First-principles data

tetragonal rutile O2Sn, Mg-on-Sn substitution, defect charge -2, conc. 1E20 cm-3, w/o free-carrier scattering, directional avg. / HSE06 (partly with r2SCAN force constants) + T-matrix and Boltzmann transport (remark: the same calculation in r2SCAN missed its lab check on dopants that give free carriers) / κ_L (300 K, defect mass perturbation only) 41.2 W m⁻¹ K⁻¹
gaseous Sn(OMe), name: methoxotin / ωB97M-V//ωB97X-D3(BJ) / positive-ion energy change on relaxing from the neutral's geometry -0.33 eV / ΔE_relax (anion, neutral geometry → anion geometry) -0.12 eV
elementary step CH2CH* + O* → CH2C* + OH* on Mo(111) / harmonic transition-state theory on rev-vdW-DF2 (remark: this method missed its lab check on barriers) / log10 of the forward rate coefficient in s⁻¹ per surface site at 200 °C, for unit coverages of the reactants 5.3 / log10 of the forward rate coefficient in s⁻¹ per surface site at 300 °C, for unit coverages of the reactants 6.7 / log10 of the forward rate coefficient in s⁻¹ per surface site at 400 °C, for unit coverages of the reactants 7.7 / log10(k_rev/s⁻¹) at 300 °C, per site at unit coverages 7.5
gas-phase oxidative addition MoCp2 + CH3OH → MoH(CH3O)Cp2 / r2SCAN-D4//ωB97X-D3(BJ) (remark: the same calculation in ωB97M-V missed its lab check on activation energies) / Δ‡H at 298 K (singlet PES, referenced to separated reactants) 24.5 kJ mol⁻¹
reaction SeOCl(g) + e⁻ → SeCl⁺(g) + O(g) + 2e⁻ / r2SCAN-D4//ωB97X-D3(BJ) (remark: not checked against measurements) / reaction threshold energy from thermochemistry at 0 K 13.45 eV
H-terminated Si(111) with one H per top-layer Si atom, etch step (*Si)SiF3 + HCl(g) → *SiH + SiClF3(g) (HCl breaking the last Si-Si back bond; once the site has reacted with 2 HF), 1.15 nm^2 surface supercell / ωB97M-V//r2SCAN+rVV10 (remark: not checked against measurements; other bonds change too) / reaction energy to the adsorbed products, referenced to the separated reactants, excluding desorption -0.69 eV
tetragonal perovskite BaO3Ti, Co-on-Ti substitution / r2SCAN (remark: the perfect host is probably unstable at 0 K) / shortest Co–O bond length, q = -2 2.05 Å / off-centre displacement of the Co atom at charge -2 0.12 Å / shortest Co–O bond length, q = -3 2.08 Å / off-centre displacement of the Co atom at charge -3 0.12 Å
monoclinic HfO2 [P2_1/c, no. 14], Cd-on-Hf substitution, most stable geometry for each charge state / HSE06 (remark: not checked against measurements) / (0/2−) thermodynamic transition level above the valence band edge 1.30 eV / pressure coefficient of the energy separation from the VBM up to the (0/-2) level 3 meV/GPa / d[E_C − ε(0/-2)]/dP -3 meV/GPa
amorphous Al2O3 surface with an OH density of 7.2 nm⁻², Mo(CO)6 adsorbed on a full inhibitor layer of bis(dimethylamino)dimethylsilane (bound by SiMe2(NMe2)2 + H* → SiC4H12N* + C2H7N; 1.8 per nm²), simulation cell cross-section 1.11 nm² / transition-state theory on HSE06-D3(BJ)//r2SCAN+rVV10 (remark: not checked against measurements; one patch of a glass that a learned potential made; the slab has a lower form; with estimated vibrations) / activation energy for molecular desorption from the Arrhenius equation at 250 °C 0.47 eV / log10(k_des/s⁻¹) for molecular desorption at 150 °C 10.7 / log10(k_des/s⁻¹) for molecular desorption at 250 °C 11.8 / log10(k_des/s⁻¹) for molecular desorption at 350 °C 12.6
amorphous TiO2 surface with an OH density of 4.1 nm⁻², reaction O-H* + HfCl4 → O-HfCl3* + HCl at a full inhibitor layer of acetylacetone (enol) (bound by Hacac + OH* → C5H7O2* + H2O; 2.0 per nm²), simulation cell cross-section 1.46 nm² / HSE06-D3(BJ)//r2SCAN+rVV10 (remark: not checked against measurements; one patch of a glass that a learned potential made) / E_TS − E(separated reactants) -1.44 eV / E_TS − E_IS, with the adsorbed state as initial state (IS) 0.74 eV / transition-state destabilization by the inhibitor (positive if raised), inhibited minus uninhibited surface at their respective best sites 0.23 eV / reaction energy with the products still adsorbed, referenced to the separated reactants -1.77 eV / reaction energy including product desorption, relative to the separated reactants -1.29 eV
bare Cu(111), tetrakis(ethylmethylamido)hafnium adsorbed, 1.48 nm² cell / RPBE//r2SCAN+rVV10 (remark: not checked against measurements) / molecular ΔE_ads (negative for binding) 1.61 eV
otherwise clean Si(001)-2×1, with its top layer of Ge, reaction SiHCl* → Si* + HCl(g) (elimination from an adsorbed fragment; the group's Cl leaves with one of its own H atoms) bridging the two atoms of one dimer (Ge and Ge), 2.36 nm² cell / RPBE//r2SCAN+rVV10 (remark: not checked against measurements) / forward activation energy 2.10 eV / barrier for the back reaction out of an intermediate 0.60 eV / overall barrier height, largest energy difference between any state and a later, higher one, counting desorption 2.10 eV
β-Si3N4(0001) slab terminated by 6.0 OH and 6.0 NH per square nanometer of surface, surface N atom (bonded to 3 Si; 2.8 Å below the surface's top heavy atom; one of 12 alike) / PBEsol ΔSCF on r2SCAN+rVV10 geometries (remark: its lab check passed, but had no case like this; the surface is metastable, as it has a lower form) / N 1s CEBE (vs. vacuum, calibrated to one measured line) 403.13 eV
a-MoO3 with 4.1 OH/nm² (Mo native oxide model), MoCl5 adsorbed on a full inhibitor layer of 3-hexyne (bound by hexyne + H* → C6H11*; 2.7 per nm²), less one molecule per cell,, simulation cell cross-section 1.46 nm² / r2SCAN+rVV10 (remark: one patch of a glass that a learned potential made) / d_min(Cl_molecule–H_surface) 2.01 Å / d_min(Mo_molecule–O_surface) 2.11 Å / vertical distance of the precursor's Mo above the undisturbed layer's highest heavy atom -1.2 Å / adsorbate net charge from Bader analysis -0.08 e
pristine Ru(0001), inhibitor layer of trimethoxy(propyl)silane (bound by Si(nPr)(OMe)3 → SiC6H15O3* + ½ H2), simulation cell cross-section 1.57 nm² / optB88-vdW//r2SCAN+rVV10 (remark: r2SCAN+rVV10 missed its lab check on layers' densities and losses) / saturation coverage θ_sat (filled until no sites remain or further molecules gain over 1.1 eV less than the first) 1.9 molecules per nm²
gaseous WH2⁺, sextet, rearranged, cation of: tungsten dihydride / PBE0-D3(BJ)//ωB97X-D3(BJ) / relative electronic energy of the quartet state (sextet = 0) 0.31 eV
amorphous In-Ga-Zn oxide (In:Ga:Zn = 5:1:3), O atom (bonded to 2 In and 1 Ga; 2.92 Å from the defect) at an O vacancy holding two H (charge 0; as two H on metals; the missing O was bonded to 3 In and 1 Zn; nearest metals In at 1.9 Å, In at 2.5 Å, In at 2.5 Å, Zn at 2.6 Å and In at 3.6 Å) / HSE06 on r2SCAN geometries (remark: such values missed their lab check; a learned potential made the glass) / ¹⁷O QCC (C_Q) 5.00 MHz
HF-assisted hydrolysis of the Si–Si bond in the silicon cluster model SiH(SiH3)2-SiH3 in aqueous solution, direct mechanism with no adduct intermediate, 3 additional explicit waters, etchant concentration 1 mol/L / PBE0-D3(BJ)/SMD//B3LYP-D4 (remark: this method missed its lab check; the change with temperature is unreliable) / log10(k_Eyring/s⁻¹) per bond at 80 °C with 1 mol/L etchant -11.0
gaseous FeCpCl(CO), name: carbonylchloro(cyclopentadienyl)iron / ωB97M-V without VV10//ωB97X-D3(BJ) (remark: a ground state's spin is unsure) / μ 4.38 D
Cl atom loss from gas-phase B(SiCl3)Cl2⁻ to give B(SiCl3)Cl⁻ / ωB97M-V//ωB97X-D3(BJ) (remark: not checked against measurements; a ground state's spin is unsure) / dissociation energy at 0 K 4.92 eV
S atom at an interstitial site inside a suspended 2H-WS2 monolayer / r2SCAN+rVV10+SOC (remark: the same atoms are lower as another defect; such values missed their lab check) / (0/−) thermodynamic transition level above the valence band edge 1.89 eV / (0/−) thermodynamic transition level below the conduction band edge -0.18 eV / (0/-1) charge transition level relative to the vacuum level -3.83 eV / (−/2−) thermodynamic transition level above the valence band edge 2.13 eV / (−/2−) thermodynamic transition level below the conduction band edge -0.42 eV / (-1/-2) charge transition level relative to the vacuum level -3.59 eV
the aqueous equilibrium [Zn(H2O)6]²⁺ + C2H6O7P2²⁻ ⇌ [Zn(C2H6O7P2)(H2O)4] + 2 H2O, ligand, in any protonation state: 1-hydroxyethane-1,1-diphosphonate / PBE0-D3(BJ)/SMD//B3LYP-D4 with 12 explicit outer waters (remark: the same calculation in ωB97M-V/SMD missed its lab check; the method's mean absolute error on like measurements is 2.2 log units) / log₁₀ K_bind (25 °C) 5.8
CoO(tmeda) adsorbed on Co(0001), tmeda: tetramethylethylenediamine / rev-vdW-DF2 (remark: this method missed its lab check) / ΔE_form, energy zero set by solid Co and CH4, NH3, H2O and H2 gases 4.26 eV
monolayer of WSe2, recoil ejection of Se from the surface, kick 25° from the outward normal at a random open azimuth to the Se atom, which has 3 Se-W bonds to the surface and is outermost, 1.51 nm² cell at 0 K, one trajectory after a recoil of 6.472 eV / r2SCAN molecular dynamics / local moment μ_Se (within atomic spheres, t = 244.56 fs) 1.09 Bohr magnetons